First-principles data

crystal & system & theory & remark & E − EV of amorphous La2O3 for the vertical -1 → 0 transition [eV] & E_rel (q: -1 → 0, after the vertical transition) [eV] & 1D configuration coordinate offset ΔQ, charge states 0/-1 [amu^½ Å] \\
\hline
near-interfacial V_O in an amorphous La2O3/SiO2 bilayer, both layers amorphous & 6.0 Å into the amorphous SiO2 from interface 1, at a site bonded to 2 Si & HSE06 & one site in one model; one charge is only metastable; this method missed its lab check; includes rebonding & 1.91 & 4.38 & 13.7 \\